Simulation summary

Ti$_{5}$Si$_{3}$O (P6$_{3}$/mcm, hexagonal) was studied in r2SCAN meta-GGA, where its volume equals 13.5 Å³/atom.
Within r2SCAN+rVV10, C$_{3}$H$_{7}$NS (P2$_{1}$2$_{1}$2$_{1}$, orthorhombic) is found to have an electron effective mass m$_{e}$* along the a direction of 0.98 mₑ, an electron effective mass along [010] of 3.9 mₑ and an electron effective mass along [001] of 9.4 mₑ.
TlBaYBr$_{6}$ (P$\bar{3}$1c, trigonal) was studied in r2SCAN+rVV10, where its Tl-site V$_{zz}$ equals 3.88 ×10²¹ V/m², its EFG asymmetry (Tl) equals 0.00, its Ba-site V$_{zz}$ equals 5.28 ×10²¹ V/m², its EFG asymmetry (Ba) equals 0.00, its magnitude of C$_{Q}$(Ba) equals 30.1 MHz and its maximum barium nuclear quadrupole resonance (NQR) frequency equals 15.1 MHz.
La$_{2}$BiO$_{5}$ (C2, monoclinic) was studied in r2SCAN meta-GGA, where its m*$_{DOS}$ (electrons) equals 1.2 mₑ, its conduction band effective density of states N$_{c}$ at room temperature equals 3.4e+19 cm⁻³, its energy difference between the first and second conduction bands equals 2.43 eV, its hole mass equals 5.0 mₑ, its hole DOS effective mass equals 6.9 mₑ and its effective DOS N$_{v}$ (T = 300 K) equals 4.6e+20 cm⁻³.
Within r2SCAN+rVV10, CuScTe$_{2}$ (P$\bar{4}$2$_{1}$m, tetragonal) is found to have a Cu-site V$_{zz}$ of 1.27 ×10²¹ V/m², an EFG asymmetry (Cu) of 0.00, a magnitude of C$_{Q}$(Cu) of 6.77 MHz, a maximum copper nuclear quadrupole resonance (NQR) frequency of 3.38 MHz, a Sc-site V$_{zz}$ of -1.96 ×10²¹ V/m² and an EFG asymmetry (Sc) of 0.37.
Within r2SCAN meta-GGA, TiMo$_{2}$CoP$_{4}$ (P$\bar{3}$m1, trigonal) is found to have a phosphorus 3p occupation number per atom of 3.5 and an occupied P 3p band centre relative to E$_{F}$ of -4.55 eV.
Within r2SCAN meta-GGA, La$_{2}$B$_{3}$Cl (P$\bar{6}$m2, hexagonal) (remark: metallic, and in good metals electrons carry most of the heat) is found to have a ratio of bulk to shear moduli (K/G) of 1.53, a longitudinal speed of sound of 5.19 km/s, a S-wave velocity V$_{S}$ of 3.07 km/s, a Debye-averaged speed of sound of 3.40 km/s, a T$_{D}$ of 385 K and a glass limit of κ$_{lat}$ of 0.91 W/m·K.
Within r2SCAN meta-GGA, NaTl2AsF6 (Fm-3m) is found to have a formation energy of -2.22 eV per atom.
TiVAl (C2/m, monoclinic) was studied in r2SCAN meta-GGA (remark: metallic, and in good metals electrons carry most of the heat), where its ratio of bulk to shear moduli (K/G) equals 1.69, its longitudinal speed of sound equals 6.96 km/s, its S-wave velocity V$_{S}$ equals 4.00 km/s, its Debye-averaged speed of sound equals 4.44 km/s, its T$_{D}$ equals 528 K and its glass limit of κ$_{lat}$ equals 1.3 W/m·K.
Within r2SCAN meta-GGA, BiScRuO$_{6}$ (P$\bar{3}$1c, trigonal) is found to have a bulk modulus of elasticity of 116 GPa.
YCuMgSe$_{3}$ (P2$_{1}$/m, monoclinic) was studied in r2SCAN meta-GGA, where its mean net atomic charge of Y from Bader analysis equals 1.95 e, its mean net atomic charge of Cu from Bader analysis equals 0.26 e, its mean net atomic charge of Mg from Bader analysis equals 1.69 e and its mean net atomic charge of Se from Bader analysis equals -1.30 e.
Ba$_{6}$N$_{3}$HCl$_{2}$ (P$\bar{3}$m1, trigonal) was studied in r2SCAN+rVV10, where its E above hull equals 7 meV per atom, its atomisation energy per atom equals 4.07 eV per atom and its density equals 4.99 g/cm3.
Within r2SCAN meta-GGA, the 151Eu Mössbauer effect in Ba$_{2}$EuCmO$_{6}$ (Fm$\bar{3}$m, cubic) is found to have a Eu IS vs. EuF$_{3}$ of 4.4 mm/s.
HfRu$_{2}$IrB (P4/mmm, tetragonal) was studied in r2SCAN meta-GGA (remark: metallic, and in good metals electrons carry most of the heat), where its ratio of bulk to shear moduli (K/G) equals 1.60, its longitudinal speed of sound equals 5.95 km/s, its S-wave velocity V$_{S}$ equals 3.48 km/s, its Debye-averaged speed of sound equals 3.86 km/s, its T$_{D}$ equals 479 K and its glass limit of κ$_{lat}$ equals 1.3 W/m·K.
Sc3CoC4 (Immm) was studied in r2SCAN meta-GGA, where its average volume of scandium atoms by Bader partitioning equals 9.5 Å³, its average volume of cobalt atoms by Bader partitioning equals 12.0 Å³ and its average volume of carbon atoms by Bader partitioning equals 12.0 Å³.
Within r2SCAN+rVV10, NaGaBr$_{4}$ (Pnma, orthorhombic) is found to have a hole eff. mass (b direction) of 1.3 mₑ, a m$_{h}$* (∥ c) of 5.3 mₑ and a hole effective mass along a of 17 mₑ.
Within HSE06 hybrid DFT, C6H8AgBrN2 (P21/c) is found to have a calculated band gap of 3.74 eV.
K5AgP2 (P63/mmc) was studied in r2SCAN+rVV10, where its potassium 3p occupation number per atom equals 6.0, its K 3p-band center vs. VBM (occupied states) equals -14.81 eV, its silver 4d occupation number per atom equals 9.8, its Ag 4d-band center vs. VBM (occupied states) equals -4.28 eV, its phosphorus 3p occupation number per atom equals 4.7 and its P 3p-band center vs. VBM (occupied states) equals -0.84 eV.
CsHgAlF6 (Imma) was studied in r2SCAN meta-GGA, where its E$_{g}$ (r2SCAN, no SOC) equals 3.24 eV.
Within r2SCAN meta-GGA, Sc$_{3}$Au$_{2}$Sn$_{3}$ (P$\bar{6}$2m, hexagonal) is found to have an electronic density of states N(E$_{F}$) with SO coupling of 0.55 per eV per atom.
Within r2SCAN meta-GGA, MgIrSn$_{4}$ (I4/mcm, tetragonal) is found to have a formation energy of -0.14 eV per atom.
Y$_{2}$MnIr$_{2}$ (Immm, orthorhombic) was studied in r2SCAN meta-GGA, where its average volume of yttrium atoms by Bader partitioning equals 15.2 Å³, its average volume of manganese atoms by Bader partitioning equals 15.9 Å³ and its average volume of iridium atoms by Bader partitioning equals 27.6 Å³.
Within r2SCAN meta-GGA, La2IrPdP2O2 (P-4m2) is found to have an interband part of Im ε(ω) at a photon energy of 0.5 eV of 12, an interband part of Im ε(ω) at a photon energy of 0.75 eV of 14, an interband part of Im ε(ω) at a photon energy of 1 eV of 9.2, an interband part of Im ε(ω) at a photon energy of 1.25 eV of 3.4, an interband part of Im ε(ω) at a photon energy of 1.5 eV of 0.71 and an interband part of Im ε(ω) at a photon energy of 2 eV of 1.4.
Within HSE06 hybrid DFT, HgTiVI$_{6}$ (P312, trigonal) is found to have a largest sphere-integrated V moment magnitude of 2.66 μ_B.